Simulation summary

crystal & space group & case & theory & remark & result \\
\hline
HfCr4Zn3 & P4/mmm & on the lattice of HfCr4Al3 & GGA-PBEsol & - & C13 85.47 GPa; C33 155.3 GPa; C44 90.02 GPa; maximum site-projected spin moment 3.104 Bohr magnetons; Poisson's ratio ν$_H$ in the Hill approximation 0.258; v$_L$ (polycrystal) 4.949 km s⁻¹ \\
Ba$_2$Pd$_2$SeS$_3$ & P-1 & - & GGA-PBEsol & - & ΔE$_f$ -1.3 eV atom⁻¹ \\
Ta$_2$VWN$_4$ & P3m1 & - & r²SCAN & - & near-Fermi-level density of states (DOS, window half-width ≈ 0.2 eV) 0.244 states/eV per atom \\
AuRhS$_2$ & P6$_3$/mmc & - & r²SCAN & - & ρ 7.965 g/cc; mean nearest-neighbour (NN) spacing 2.315 Å; lattice parameter a 3.545 Å; c 13.94 Å; mean bond length between the S site and its 4 nearest neighbours 2.349 Å \\
PuB12 & Fm-3m & +1% uniaxial strain along [001] & MACE-MPA-0 (machine-learned potential) & - & V/N 8 Å3/atom \\
Sc$_2$InO & R-3m & at p = 4.5 GPa & PET-OMat-S (machine-learned potential) & - & V/N 16 Å3/atom \\
CaGeCl$_4$ & C2/m & in the CaSnCl$_4$ lattice & rev-vdW-DF2 & - & calculated lowest direct band-gap energy E$_{dir}$ 3.114 eV \\
Ba$_3$Ag$_2$Sb$_4$ & C2/m & - & r²SCAN & - & incompressibility 37 GPa \\
ScCd$_2$TaO$_6$ & P4/mmm & - & r²SCAN & - & V/N 13 Å3/atom \\
CoCu$_7$ & P-6m2 & in the Cu$_7$Ag lattice & PBEsol+DMFT & - & largest lasting magnetic moment of any d shell in the paramagnetic regime 1.396 Bohr magnetons; highest instantaneous on-site magnetic moment of the d electrons 1.750 Bohr magnetons; quasi-particle mass in units of the bare band mass 3.318 \\
BaYBS$_4$ & C2/m & - & GGA-PBEsol & - & calculated band gap 1.5 eV \\
C5H4N2O2 & P21/m & at 4 GPa & DD-r2SCANH & - & calculated band gap 5.6 eV \\
CoNiAs & P4/nmm & - & MACE-MPA-0 (machine-learned potential) & without LO-TO splitting & highest optical phonon frequency at Γ 305 cm⁻¹ \\
C$_{12}$H$_{24}$N$_2$S$_2$ & P-1 & - & HISS & - & calculated band gap 3.4 eV \\
B2 HfRu & Pm-3m & +3% [111] uniaxial strain, lateral dimensions fixed & GGA-PBEsol & - & near-Fermi-level density of states (DOS, window half-width ≈ 0.2 eV) 0.237 states/eV per atom; mean Fermi velocity ⟨v$_F$⟩ 6.754 10⁵ m/s; E(ε) − E(0) 13.70 meV per atom; uniaxial stress σ (positive in tension) 8.754 GPa \\
FeSnPb & Ima2 & ferromagnetic (100) planes stacked antiferromagnetically & BLYP & - & near-Fermi-level density of states (DOS, window half-width ≈ 0.4 eV) 1.158 states/eV per atom; maximum site-projected spin moment 2.013 Bohr magnetons \\